DFT results

With r2SCAN+rVV10, we obtain for MgRu2O8 (space group P1, No. 1) a shear elastic modulus of 6.6 GPa, a modulus of elasticity in tension of 17.3 GPa, a Poisson's ratio σ of 0.31, a density of 3.29 g cm⁻³, an incompressibility K of 11.8 GPa and a universal elastic anisotropy index of 16.
Calculations on Pt5AuZn4 (space group P4/mmm) with r²SCAN yield a DOS(EF) of 0.26 per eV per atom.
With r2SCAN+U, we obtain for Tl3UCl7 (space group P1, No. 1) a net spin moment of 0.18 Bohr magnetons per atom.
With r²SCAN, we obtain for Ca2RhIn3 (space group P6_3/mmc, No. 194) an E_f of -0.58 eV/atom.